Simulation summary

ordered Mg0.5Hg0.5Te (R3m), neutral vacant Te site, Te-rich
functional: r2SCAN+rVV10
formation energy E_f: 1.82 eV

Sr3PtZn2 (Pnma), neutral Pt vacancy, Pt-rich
functional: r2SCAN meta-GGA
formation energy E_f: 2.42 eV

FeZrSi (Pnma), neutral vacant Fe site, Fe-rich
functional: r2SCAN meta-GGA
formation energy E_f: 1.97 eV

Hf2ScN3 (P63mc), neutral vacant N site, N-rich
functional: r2SCAN meta-GGA
formation energy E_f: 4.00 eV

AgRhS2 (R3m), neutral Ag vacancy, Ag-rich
functional: r2SCAN meta-GGA
formation energy E_f: 0.52 eV

TaZr3N4 (R-3m), neutral vacant N site, N-rich
functional: r2SCAN meta-GGA
formation energy E_f: 2.08 eV

K2GeSe3 (P-1), neutral Se vacancy, Se-rich
functional: r2SCAN+rVV10
formation energy E_f: 1.49 eV

NiGaAlO4 (P4122), neutral O vacancy, O-rich
functional: r2SCAN meta-GGA
formation energy E_f: 4.95 eV

BeAg2SiTe4 (I-4), neutral vacant Te site, Te-rich
functional: r2SCAN+rVV10
formation energy E_f: 2.13 eV

scheelite-type NaTcO4 (I41/a), neutral O vacancy, O-rich
functional: r2SCAN meta-GGA
formation energy E_f: 3.78 eV

Ti3AlN2 MAX phase, neutral vacant N site, N-rich
functional: r2SCAN meta-GGA
formation energy E_f: 3.75 eV

Y4N2Te2S (C2/m), neutral N vacancy, N-rich
functional: r2SCAN meta-GGA
formation energy E_f: 3.51 eV

Bi3Sb (R3m), neutral vacant Bi site, Bi-rich
functional: r2SCAN+rVV10
formation energy E_f: 1.62 eV

Ta3BiO9 (P21/m), neutral vacant O site, O-rich
functional: r2SCAN meta-GGA
formation energy E_f: 4.99 eV

InGeTe2 (R-3m), neutral vacant In site, In-rich
functional: r2SCAN+rVV10
formation energy E_f: 0.36 eV

ordered Mg0.75Zn0.25Te (P-43m), neutral vacant Zn site, Zn-rich
functional: r2SCAN meta-GGA
formation energy E_f: 3.37 eV

InZn6AgTe8 (P-42m), neutral vacant Ag site, Ag-rich
functional: r2SCAN+rVV10
formation energy E_f: 0.54 eV

GaLaTe2 (P21/m), neutral vacant Ga site, Ga-rich
functional: r2SCAN meta-GGA
formation energy E_f: 0.80 eV